1. Sb2Te3, sheet: PET-OMAD-S (machine-learned potential) average in-plane Young's modulus of the sheet 40.33 N/m
2. rock-salt RbH (space group Fm-3m), -3% biaxial strain in the (001) plane, other dimensions held: PBEsol hole effective mass (harmonic mean over directions) 0.732 m_0, strain energy 7.143 meV atom⁻¹, average in-plane stress (tensile positive) -1.225 GPa
3. orthorhombic ruthenium cobalt titanium silicide RuCo<sub>2</sub>TiSi<sub>8</sub> (space group Pmmm): r²SCAN heat of formation -0.34 eV per atom
4. Cd2HgZnS4 (space group P3m1), +1.6% biaxial strain in the (0001) plane: TPSS calculated bandgap 0.83 eV
5. rhombohedral Nb-Mo-Pt-Al compound Nb<sub>3</sub>Mo<sub>3</sub>PtAl (space group R3): r²SCAN DOS near E<sub>F</sub> (about ±0.2 eV) 1.143 states/eV per atom
6. CsSnClIBr (space group P4/mmm): PBE hole effective mass (harmonic mean over directions) 0.058 m_0
7. niobium rhodium sulfide NbRhS<sub>4</sub>, free-standing 2D crystal: PBEsol ionization potential 5.80 eV
8. monoclinic Co-Pd-Ni compound Co<sub>3</sub>Pd<sub>2</sub>Ni<sub>3</sub> (space group Pm), +1% biaxial strain in the (001) plane: PBE unit-cell edge length a 4.531 Å, unit-cell edge length b 2.628 Å, lattice constant c 8.290 Å, D<sub>calc</sub> 9.517 g/cm3, average nearest-neighbor distance 2.500 Å, shortest Ni–neighbor distance in the first coordination shell 2.449 Å
9. MoSe<sub>2</sub> (molybdenum diselenide), free-standing 2D crystal: revPBE calculated lowest direct band-gap energy E<sub>dir</sub> 1.365 eV
10. orthorhombic TiNbRu<sub>4</sub>PtAl<sub>3</sub> (space group Amm2): r²SCAN average volume per atom 14.4 Å^3/atom
11. orthorhombic silver copper oxide AgCuO<sub>4</sub> (space group Imma), +1% uniaxial strain along [010]: PBE DOS near E<sub>F</sub> (about ±0.4 eV) 0.713 states/eV per atom, spin polarization near the Fermi level -2.78 %, largest single-site spin moment (m<sub>max</sub>) 0.052 μB, strain energy 0.410 meV atom⁻¹, uniaxial tensile stress (negative in compression) 1.085 GPa
12. trigonal Sn<sub>2</sub>GeSeTe<sub>2</sub> (space group P3m1), -0.5% biaxial strain in the (0001) plane: LDA strain energy 0.374 meV atom⁻¹, average in-plane stress (tensile positive) -0.429 GPa
13. trigonal Ge<sub>3</sub>Sn<sub>2</sub>C<sub>3</sub> (space group P3m1): PET-OMat-S (machine-learned potential) average volume per atom 16.7 Å^3/atom
14. LiNbS3 (space group R-3c): PBE average volume per atom 19.9 Å^3/atom
15. C11b Hf<sub>2</sub>Cu: PBEsol (remark: doubtful: differences from other cells or methods may come from unequal k-meshes, smearings or other settings) minimum optical phonon frequency ω<sub>min</sub> at the Γ point (imaginary modes negative) 127.1 cm^-1
16. tetragonal Li-Ag compound LiAg<sub>3</sub> (space group I4/mmm): PBEsol DOS near E<sub>F</sub> (about ±0.2 eV) 0.288 states/eV per atom, Fermi velocity averaged over the Fermi surface 10.77 10⁵ m/s